DFT results

CdRh2O4 (space group Fd-3m) by r²SCANh (remark: without LO-TO splitting) => top zone-centre optical mode 645 cm-1